DFT results

crystal; space group; system; functional; AMSET hole drift mobility at T = 300 K [cm²/(V s)]; hole mobility μ_h at 300 K along the second-highest-mobility axis (AMSET) [cm²/(V s)]; relative contribution of polar optical phonons to hole scattering in the pure crystal at 300 K [%]; inverse hole lifetime due to polar phonons in the impurity-free crystal at 300 K [per ps]; hole drift mobility μ computed using AMSET at a carrier density of 10¹⁹ cm⁻³ and 300 K [cm²/(V s)]; p-type conductivity at p = 10¹⁹ cm⁻³ and 300 K (AMSET) [S/cm]
Li2BaSiSe4; I-42m; temperature: 300, bands: hse06, carriers: holes, doping: 19; AMSET (r2SCAN's bands fitted to HSE06's, with spin-orbit coupling); 18; 20; 98; 125.5; 28; 46